1. α-cristobalite SiO2(101) with 4.9 Q³ silanols/nm², N atom (in Cl4H2NSi2; bonded to 2 H and Si; accepting an H bond from O, donating an H bond to O) of the adsorbed product of the step O-Si(SiCl3)Cl2* + NH3 → O-Si(SiCl3)Cl(NH2)* + HCl (earlier: Si2Cl6 binds at O-H and loses Cl as HCl; SiCl3 = trichlorosilyl), coverage 0.61 per nm²: r2SCAN ΔSCF on r2SCAN+rVV10 geometries (remark: not checked against measurements; the product may have lower forms) N 1s chemical shift referenced to the nitrogen atom bonded to 3 H in the free NH3 molecule -0.60 eV, ΔBE_initial(N 1s) vs. N bonded to 3 H in NH3(g) 1.38 eV, final-state term of ΔBE(N 1s) vs. gas-phase NH3 (reference N bonded to 3 H) -1.98 eV